{"formula": "AlN (aluminum nitride)", "case": "bismuth replacing aluminum, defect charge of +2", "xc": "DFT-HSE06", "remark": "from a small supercell, whose images affect the defect strongly", "on-site force constant of Bi along the softest direction [eV/Å²]": 28.8, "on-site force constant of Bi along the intermediate principal axis [eV/Å²]": 32.5, "maximum principal value of the onsite force-constant tensor Φii of the bismuth atom [eV/Å²]": 32.5}
{"formula": "3C-silicon carbide", "case": "Bi incorporated on the C sublattice (Bi_C), charge state +1", "xc": "DFT-PBEsol", "onsite force constant Φii of the bismuth atom along any direction [eV/Å²]": 25.0}
{"formula": "gallium arsenide", "case": "Bi incorporated on the As sublattice (Bi_As), zero net charge", "xc": "DFT-r2SCAN", "onsite force constant Φii of the bismuth atom along any direction [eV/Å²]": 11.2}
{"formula": "zinc-blende InP", "sg": "F-43m", "case": "Bi on In's site, neutral", "xc": "DFT-PBEsol", "remark": "from a small supercell, whose images affect the defect strongly", "onsite force constant Φii of the bismuth atom along any direction [eV/Å²]": 8.5}